Within r²SCAN, IrSnTe (space group P2$_1$/c, No. 14) is found to have a mean distance from the Ir site to its 6 nearest neighbours of 2.664 Å. Within r2SCAN+rVV10, IrAlCl$_6$ (space group C2/m, No. 12) is found to have a mean distance from the Ir site to its 6 nearest neighbours of 2.353 Å.